Computed values

With LAK + Boltzmann transport with a constant mean free path, we obtain for ScCo2Si2 (space group I4/mmm) (r2SCAN structure) (remark: the same calculation in r2SCAN missed its lab check; a component's sign depends on the scattering that is assumed) an initial slope dρ_H/dB of the ordinary Hall resistivity for B ∥ a at 295 K (negative if electron-like) of 3.69 ×10⁻¹⁰ m³/C, a low-field ordinary Hall coeff. (295 K, B ∥ c, n-type negative) of -0.445 ×10⁻¹⁰ m³/C and a 295 K ordinary Hall coeff. (low field, avg. over directions, − for electrons, + for holes) of 2.31 ×10⁻¹⁰ m³/C.
With LAK + Boltzmann transport with a constant relaxation time, we obtain for Ba5Ga5Sn (space group P-6m2) (relaxed using the r2SCAN functional) (remark: the same calculation in r2SCAN missed its lab check on Hall coefficients for a constant mean free path; may not be converged) an initial slope dρ_H/dB of the ordinary Hall resistivity for B ∥ a at 295 K (negative if electron-like) of 8.16 ×10⁻¹⁰ m³/C, a low-field ordinary Hall coeff. (295 K, B ∥ c, n-type negative) of -10.1 ×10⁻¹⁰ m³/C and a 295 K ordinary Hall coeff. (low field, avg. over directions, − for electrons, + for holes) of 2.07 ×10⁻¹⁰ m³/C.
Calculations on LuAlSi (space group Cmcm) (relaxed using the r2SCAN functional, a the shortest axis and b the longest) with HSE06 + Boltzmann transport with a constant relaxation time (remark: the same calculation in r2SCAN missed its lab check on Hall coefficients for a constant mean free path; the mean Hall coefficient's sign depends on the scattering that is assumed; so anisotropic that a polycrystal's value can lie far from the mean) yield an initial slope dρ_H/dB of the ordinary Hall resistivity for B ∥ a at 295 K (negative if electron-like) of -2.15 ×10⁻¹⁰ m³/C, an ordinary low-field Hall coefficient R_H for B ∥ b at 295 K (negative for electrons) of -3.21 ×10⁻¹⁰ m³/C, a low-field ordinary Hall coeff. (295 K, B ∥ c, n-type negative) of 4.01 ×10⁻¹⁰ m³/C and a 295 K ordinary Hall coeff. (low field, avg. over directions, − for electrons, + for holes) of -0.447 ×10⁻¹⁰ m³/C.
Calculations on Sc3Rh5B2 (space group P4/mbm) (relaxed using the r2SCAN functional) with PBEsol + Boltzmann transport with a constant mean free path (remark: the same calculation in r2SCAN missed its lab check; so anisotropic that a polycrystal's value can lie far from the mean) yield an initial slope dρ_H/dB of the ordinary Hall resistivity for B ∥ a at 295 K (negative if electron-like) of 5.91 ×10⁻¹⁰ m³/C, a low-field ordinary Hall coeff. (295 K, B ∥ c, n-type negative) of 17.3 ×10⁻¹⁰ m³/C and a 295 K ordinary Hall coeff. (low field, avg. over directions, − for electrons, + for holes) of 9.70 ×10⁻¹⁰ m³/C.